{"compound": "ZrV2N2", "space_group": "R-3m, no. 166", "method": "PBE", "formation energy from the elements [eV atom⁻¹]": -1.1}
{"compound": "Mn3W2Br12", "space_group": "C2/m, no. 12", "method": "r²SCAN+U+rVV10", "formation energy from the elements [eV atom⁻¹]": -0.9}
{"compound": "VOs", "space_group": "Pm-3m, no. 221", "system": "spin polarisation off", "method": "r²SCAN", "formation energy from the elements [eV atom⁻¹]": -0.3}
{"compound": "La3FeO5", "space_group": "Pmmm, no. 47", "method": "r²SCAN+U", "formation energy from the elements [eV atom⁻¹]": -3.1}
{"compound": "Pr4CoIr3O14", "space_group": "R-3m, no. 166", "system": "spin polarisation off", "method": "r²SCAN+U", "formation energy from the elements [eV atom⁻¹]": -2.2}
{"compound": "FeAsSe", "space_group": "P21/c, no. 14", "system": "spin polarisation off", "method": "r²SCAN", "formation energy from the elements [eV atom⁻¹]": -0.2}
{"compound": "(HPOF2)(PF3)", "space_group": "P21/m, no. 11", "method": "r²SCAN+D4", "formation energy from the elements [eV atom⁻¹]": -2.2}
{"compound": "ZnCo2S4", "space_group": "Pnma, no. 62", "method": "r²SCAN", "formation energy from the elements [eV atom⁻¹]": -0.5}